Calculated properties

formula  symmetry  system  method  fraction of the ballistic conductance carried by the adsorbed F atoms [%]  proportion of the total ballistic conductance G_bal in atomic plane 1 from the top (a plane of silicon) [%]  proportion of the total ballistic conductance G_bal in atomic plane 2 from the top (a plane of cobalt) [%]  proportion of the total ballistic conductance G_bal in atomic plane 3 from the top (a plane of silicon) [%]  proportion of the total ballistic conductance G_bal in atomic plane 4 from the top (a plane of cobalt) [%]  proportion of the total ballistic conductance G_bal in atomic plane 5 from the top (a plane of silicon) [%]
cobalt silicide CoSi2  Fm-3m  freestanding 0.71 nm (100) film, 5 atomic layers, Si-terminated on both sides, ordered F adlayer of 7.1 atoms/nm² on the top surface, T = 300 K, transport along [011], projected onto atomic spheres  DFT-r2SCAN  0.7  11.4  30.1  6.0  33.8  18.0